Crystal, Space group, Method, Remark, Energy of mixing from Ge2SiN4 and Ge2SnN4 in the Pm structure [meV/atom]
Ge4SnSiN8, Pm, vdW-DF-cx, doubtful: it includes the strain energy of another functional's geometry, 36.48